Task: estimate the DFT-r2SCAN result for Fe on Y's site in cubic Y2O3 [Ia-3] (on the Y site with 6 O neighbours at a mean 2.28 Å, net spin 4 μB at charge -1 and 3 μB at charge -2, in a metastable form at charge -1) (remark: the host also self-traps holes; such values missed their lab check).
Answer: emission width at 0 K (hole capture at charge -2) 0.52 eV